α-quartz SiO2(10-10) surface with 7.6 vicinal silanols/nm², band of the O-H stretch of hydrogen-bonded OH bonded to Hf and Si (the higher in wavenumber of 2 such; one mode per cell) at the reacting site after the step O-H* + HfCl4 → O-HfCl3* + HCl, 1.3 nm² supercell; DFT-PBEsol (remark: such values missed their lab check in r2SCAN+rVV10; the product may have lower forms); vibrational frequency in the harmonic approximation: 3317 cm-1